Calculations on an O vacancy holding one H in amorphous Ga-Zn oxide (Ga:Zn = 1:2) (21 sampled sites that can trap electrons, Fermi level at the conduction band minimum) with DD-PBE0 (remark: a learned potential made the glass; not checked against measurements) yield a fraction of sites with stable charge state -1 of 67 % and a fraction of sites with stable charge state +1 of 33 %.